DFT results

Crystal	Symmetry	System	Functional	Remark	Vacancy-induced change in total magnetic moment [Bohr magnetons]
Al4Cd3Se12Zn4	P1	neutral missing cadmium atom	r2SCAN	-	0.00
Pd27Sn27Zr26	F-43m	neutral missing tin atom	r2SCAN	-	0.00
C2Nd24O35	P-1	neutral missing neodymium atom	r2SCAN	4f moments left out	1
As2InO6	Cc	neutral missing oxygen atom	HSE06	-	0.00
N4Si2W	P63/mmc	neutral missing nitrogen atom	r2SCAN	-	1
AlN2Y	Pnma	neutral missing nitrogen atom	r2SCAN	-	0.00
Mg2IrO4	Imma	neutral O vacancy	r2SCAN	-	0.00
In5IrSm3	P-62m	neutral missing samarium atom	r2SCAN	4f moments left out	0.00
BeLi4O3	P-1	neutral missing beryllium atom	r2SCAN	-	2
Al2NiO6Ti	R3	neutral missing oxygen atom	r2SCAN+U	-	-2
Cd3HgS3Te	Cm	neutral missing tellurium atom	r2SCAN+rVV10	-	0.00
Li13N28W15	P-3	neutral missing nitrogen atom	r2SCAN	-	0.00
L12 AgCu3	-	neutral missing copper atom	r2SCAN	-	0.00
Ba7Bi2KSbTe3	P21/m	neutral missing tellurium atom	r2SCAN+rVV10	-	0.00
AgLu2Zn	Fm-3m	neutral missing zinc atom	r2SCAN	-	0.00
NbO5Sb	Cc	neutral missing oxygen atom	HSE06	-	0.00
AlCo3Nb20Pt6	P2/m	neutral missing cobalt atom	r2SCAN	-	1.21
Cu6HfSe4Te4W	F-43m	neutral missing copper atom	r2SCAN	-	0.00
Mn2Sc3AlO8	P4332	neutral O vacancy	r2SCANh	-	0.00
AcLiMo6S2Se6	P1	neutral missing selenium atom	r2SCAN+rVV10	-	0.00
O7Pm2Ti2	Fd-3m	neutral missing oxygen atom	r2SCAN	4f moments left out	0.00
La2O5Os	I4/m	neutral missing oxygen atom	PBEsol	-	0.00
Ca3CdTe4O16	P2	neutral O vacancy	r2SCAN	-	0.00
CsCuMoTe4	I-4	neutral missing copper atom	r2SCAN+rVV10	-	0.00
Ge6Pt11	P-4m2	neutral missing platinum atom	r2SCAN	-	0.00
CaPt8	I4/mmm	neutral missing platinum atom	r2SCAN	-	0.00
N5NbTi4	I4/mmm	neutral missing nitrogen atom	r2SCAN	-	0.00
Y4RhSn4	C2/m	neutral Sn vacancy	r2SCAN	-	0.43
LiLa6Al3Se14	P3	neutral Se vacancy	r2SCAN	-	0.00
TiWFe4Al2	P4/mmm	neutral Fe vacancy	r2SCAN	-	0.00
FePt2W	Pmmn	neutral missing iron atom	r2SCAN	-	-2.72
MoO5Th2	I4/m	neutral missing oxygen atom	r2SCAN	-	0.00